Computed values

tetragonal LaPd$_{2}$Al$_{2}$ [P4/nmm] by r2SCAN meta-GGA => electronic DOS in a window of about ±0.4 eV centered on the Fermi energy 0.664 states/eV per atom
rhombohedral Ti$_{3}$Ni$_{4}$ [R-3], Pb$_{Ti}$ center, 1 in every 12 substituted by BEEF-vdW (remark: doubtful: the cells may differ in a second way, such as a distortion that only some of them made, so their differences needn't come from the stated change) => electronic DOS in a window of about ±0.4 eV centered on the Fermi energy 0.798 states/eV per atom